- EtOH adsorbed on Si(100)-(2×1), with one OH and one H on each dimer, and every OH on the same side of the row, coverage 0.85 per nm², intact: RPBE-D3//r2SCAN+rVV10 (remark: not checked against measurements) energy of adsorption, negative when adsorption is favorable -0.70 eV